At the HSE06 hybrid DFT level, CsRbCd2Sb2 (P4mm, tetragonal) shows a calculated band gap with spin-orbit coupling of 0.00 eV.